We ran r2SCAN+U on Mg13NbV6F40 in Pmmm and found that its shear modulus of elasticity is 37 GPa and its Young's modulus is 100 GPa.

We ran RPA, on RPBE's structures on the (0001) facet of hexagonal TiCu3 in No. 194 (sites: 1) and found that its RPA adsorption energy of H is -0.16 eV, its E_ads^RPA(OH) is -0.40 eV and its E_ads(H) − E_ads(OH) (RPA) is 0.24 eV.

We ran r2SCAN on the (20-1) facet of monoclinic Sr4Nb5O15 in No. 12 and found that its γ_surf is 1.32 J/m².

We ran r2SCAN+U on triclinic Ca6VMo5O24 in No. 2 and found that its formation energy from the elements is -2.64 eV/atom.

When rhombohedral CaCdHf2O6 in No. 146 is calculated with r2SCAN, the theoretical density is 7.80 g/cm^3, the ΔE vs. competing phases is 22 meV atom⁻¹ and the E_coh per atom is 6.49 eV/atom.

We ran r2SCAN on the (0001) facet of hexagonal Tl2Sc6Sb3Te6 in No. 193 and found that its work function Φ is 3.94 eV.

When the (011) facet of orthorhombic PbPa2O6 in No. 71 is calculated with r2SCAN, the γ_surf is 0.70 J/m².

When the (0001) surface of BaBiSbO6 in P312 is calculated with r2SCAN (remark: perhaps lowered by a distortion), the γ_surf is 1.62 J/m².

When Zn3Al2As4 in P-42m is calculated with r2SCAN+rVV10, the cell volume per atom is 21.0 Å³/atom.

We ran r2SCAN on Ta2W4Mo3 in P4/nmm and found that its net magnetic moment μ is 0.00 μB/atom.

We ran HSE06 on rhombohedral Mg2ScAlO5 in No. 160 and found that its calculated E_gap is 5.71 eV.

We ran r2SCAN on orthorhombic Pt2AuAl in No. 51 and found that its formation energy from the elements is -0.65 eV/atom.

When the (110) facet of tetragonal HfGa2Al in No. 119 is calculated with r2SCAN, the work function Φ is 4.19 eV.

We ran DD-RSH-CAM on trigonal Al4Si3P8 in No. 156 and found that its calculated E_gap is 0.91 eV.

We ran r2SCAN on orthorhombic Lu2Fe3O7 in No. 58 and found that its compression modulus is 162 GPa.

We ran the study of doping limits (r2SCAN+rVV10, against HSE06's band edges) on rhombohedral Al2SeS in No. 160 and found that its p-type pinning energy relative to the VBM is -0.16 eV, its E_C − E_F at the n-type doping limit is -0.74 eV and its higher of the two doping limits, each measured into the gap from its band edge is -0.16 eV.